RPBE on rescaled rev-vdW-DF2 geometries gives N in place of one Si atom 0.6 Å below the Si-terminated hexagonal MoSi2(10-11) surface (relaxed N position: off-site) (remark: the same calculation in rev-vdW-DF2 missed its lab check on pure metals; metastable, as a structure with a displaced host atom lies over 1 eV lower) an E_form(N_Si) with respect to NH3(g) − 3/2 H2(g) and solid Si of 2.09 eV and an impurity segregation energy, E(this site) − E(same site type 4.5 Å deep) of -1.96 eV. rev-vdW-DF2 gives Pt-doped stepped Rh(211) (one dopant atom on the Rh site 4.5 Å below the surface) (remark: this method missed its lab check on pure metals) an energy to replace one rhodium atom with platinum using the elemental solids as reservoirs of -0.05 eV. RPBE on rescaled rev-vdW-DF2 geometries predicts that Br in place of one Mo atom 0.7 Å below the Mo(111) surface (Br relaxes off the site) (remark: the same calculation in rev-vdW-DF2 missed its lab check on pure metals) has a reaction energy for substituting Br for Mo, consuming HBr(g) and yielding ½ H2(g) and Mo(s) of -0.66 eV and an impurity segregation energy, E(this site) − E(same site type 5.2 Å deep) of -5.16 eV.